Simulation summary

organosilicate glass (SiCOH) with one methyl group to each Si (modelled as Si22C22O33H66), one Ne atom, at one cell's bottleneck, centred 1.87 Å from the nearest atom of the undisturbed glass, closest contact Ne to H 2.29 Å | r2SCAN+rVV10 (remark: not checked against measurements; the glass is a bond-switching model; the gas only turns or shifts at the saddle) | bottleneck energy of the easiest permeation path through the glass, relative to the permeant in vacuum: 0.01 eV | diffusion activation energy ED (maximum along the most favourable pathway through the glass, measured from the most stable site): 0.15 eV | ΔE_ZPE for the barrier to permeation: 0.01 eV